First-principles data

Task: estimate the HSE06 hybrid DFT result for Pb$_5$MgTe$_3$Se$_3$ (P4/mmm).
Answer: calculated band-gap energy 0.56 eV

Task: estimate the r2SCAN meta-GGA result for Ag6AsPO6 (R3).
Answer: volume 13.9 Å^3/atom